Calculated properties

Formula, Symmetry, Method, Result
Y2TmN3, "P-3m1, #164", DFT-r2SCAN, m*_DOS (electrons) 0.63 m_0; 300 K effective density of conduction-band states NC 1.3e+19 cm^-3; energy distance from the lowest conduction band to the next 3.34 eV; hole effective mass mh* 0.50 m_0; mdh* 1.2 m_0; effective density of states for holes at T = 300 K 3.4e+19 cm^-3
CuBr2, "C2/m, #12", r²SCAN+rVV10, m*_DOS (electrons) 8.1 m_0; 300 K effective density of conduction-band states NC 5.8e+20 cm^-3; splitting between the lowest CB and the next like-spin CB 0.11 eV; hole effective mass mh* 1.8 m_0; mdh* 4.3 m_0; effective density of states for holes at T = 300 K 2.3e+20 cm^-3